Simulation summary

compound	symmetry	case	theory	remark	result
Ba2Al	I4/mmm	zinc substitutional on aluminum, 1 of 9 replaced	GGA-PBEsol	-	density of electronic states g(E) within roughly 0.4 eV on either side of the Fermi level 0.879 states/eV per atom
Nb2CSe2	P-3m1	nanosheet, thickness 1 layer	r2SCAN+D3(BJ)	-	WF 5.21 eV
HfTiMoCo	F-43m	(110) surface, 8.8 Å film	HSEsol	doubtful: it includes the strain energy of another functional's geometry	surface energy σ 2.73 J/m²
Ba2LuBiO6	C2/m	neutral missing oxygen atom (4-fold site), 30-atom cell, μi = μi(pure element)	SevenNet-0 (machine-learned potential)	-	ΔEf 2.31 eV
AuInSn2(11-20) surface	R3m	film thickness 8.7 Å	LDA	-	surface energy σ 0.55 J/m²
Mo2ReSSe5	Cm	nanosheet, thickness 1 layer	r2SCAN+SOC	doubtful	WF 4.22 eV
InGaPAs	P2	neutral P vacancy (site 1 of 2), 24-atom cell	GGA-PBEsol	doubtful	total spin moment per cell 0.333 μ_B; largest local magnetic moment (spin contribution) 0.045 μ_B
TaIrSi	P21/m	-	OFR2	-	density of electronic states g(E) within roughly 0.4 eV on either side of the Fermi level 0.387 states/eV per atom
MgYAu2(1 1 0) surface	P4/mmm	film thickness 4.8 Å	HSE	-	calculated energy gap 0.00 eV
2H-niobium(IV) selenide	-	antimony substitutional on niobium, 1 of 8 replaced	r2SCAN+D3(BJ)	-	density of electronic states g(E) within roughly 0.4 eV on either side of the Fermi level 0.578 states/eV per atom
Nb3Mo5CN7	Pm	neutral niobium-on-molybdenum antisite (site 2 of 5), simulation box of 32 atoms	r²SCAN	-	mean radial displacement of the defect's first coordination shell (positive outward) 0.020 angstrom; greatest distance moved by any host atom 0.027 angstrom
TiRu3P2	Pmc2_1	neutral missing ruthenium atom (site 2 of 3), simulation box of 24 atoms	vdW-DF3-opt1	-	density of electronic states g(E) within roughly 0.4 eV on either side of the Fermi level 0.614 states/eV per atom
La6RhCo2(11-20) surface	P-31m	film thickness 10.4 Å	r²SCAN	-	mean distance to the closest neighbouring atom 2.601 angstrom; height difference between the highest and lowest nuclei in the film 8.862 angstrom; minimum distance between any two atoms 2.307 angstrom
Ba2Pd3AuSn4	P-4m2	neutral missing tin atom (site 1 of 3), 30-atom cell, μi = μi(pure element)	vdW-DF2	doubtful: it includes the strain energy of another functional's geometry	ΔEf 0.50 eV
Zr6FeCo5	Cmmm	-	BEEF-vdW	-	magnetic moment per atom 0.41 μB/atom
FeRh2Al3(1 1 0) surface	P4/mmm	film thickness 8.3 Å	r²SCAN	-	density of electronic states g(E) within roughly 0.2 eV on either side of the Fermi level 0.541 states/eV per atom; spin polarization near EF -30.50 %; largest local magnetic moment (spin contribution) 2.468 μ_B